First-principles data

perovskite SrTiO3 with 1 Ba for Sr in 4 formula units ((001) film clamped to the lattice of SrMoO3, space group Pmm2) was studied in HSE06 on r2SCAN+rVV10 geometries (remark: not checked against measurements; for one orientation of the dopants), where its calculated energy gap equals 3.55 eV.
the reaction CH2CH* → CH2C* + H* on Ru(10-11) was studied in optB88-vdW//rev-vdW-DF2 (remark: the same calculation in rev-vdW-DF2 missed its lab check), where its activation barrier relative to the adsorbed reactant equals 0.19 eV.